Simulation summary

compound	space group	system	method	remark	result
(110) Ba<sub>2</sub>CaRuO<sub>6</sub> surface	Fm-3m, no. 225	5.9 Å thick film	DFT-PBEsol	not the ground state	net spin moment 0.20 Bohr magnetons per atom
(110) NbW<sub>2</sub>Ge<sub>2</sub>Si<sub>4</sub> surface	I4mm, no. 107	4.6 Å thick film	BLYP	-	calculated band gap E<sub>g</sub> 0.00 eV
MgNb2Ir2	P4/mbm	(100) surface, 7.6 Å film	HSEsol	-	near-Fermi-level density of states (DOS, window half-width ≈ 0.2 eV) 0.657 states/eV per atom
Co<sub>2</sub>HfSi<sub>2</sub>	I4/mmm, no. 139	Fe<sub>Co</sub>, 1 in every 10 substituted	r2SCAN+rVV10	-	energy of substitution 0.54 eV
MgLa2Au3Ga4	P-4m2	-	HSEsol	-	near-Fermi-level density of states (DOS, window half-width ≈ 0.4 eV) 0.412 states/eV per atom
(100) Rh<sub>5</sub>Ge<sub>3</sub> surface	Pbam, no. 55	10.8 Å thick film	SevenNet-0 (machine-learned potential)	-	surface energy γ 1.43 J m⁻²
W<sub>3</sub>Mo<sub>2</sub>S<sub>5</sub>Se<sub>5</sub>	Cm, no. 8	two-dimensional crystal, 2-layer-thick film	rVV10	doubtful	electron affinity 4.00 eV
(110) CoNiCu<sub>3</sub>Al<sub>5</sub> surface	P4mm, no. 99	6.2 Å thick film	PBEsol+SOC	doubtful: it includes the strain energy of another functional's geometry	surface energy γ 1.52 J m⁻²
(001) NiCu<sub>3</sub> surface	Pmmn, no. 59	8.6 Å thick film	HSE12s	doubtful: it includes the strain energy of another functional's geometry	surface energy γ 1.37 J m⁻²
lanthanum yttrium oxide	R-3, no. 148	-	r2SCANh	-	calculated band gap E<sub>g</sub> 5.32 eV
(110) HfCu<sub>2</sub>In surface	Fm-3m, no. 225	6.7 Å thick film	DFT-PBEsol	-	calculated band gap E<sub>g</sub> 0.00 eV
In4AlGaF12	C2/m	-	DFT (r2SCAN)	-	Al–neighbour distance averaged over the 6 closest atoms 1.807 Å; Ga–neighbour distance averaged over the 6 closest atoms 1.890 Å